Task: estimate the r2SCAN+rVV10 result for In2AsN [P3].
Answer: formation energy -0.2 eV/atom

Task: estimate the r2SCAN+rVV10 result for AgRuO(PO₄) [C2/m].
Answer: formation energy -1.5 eV/atom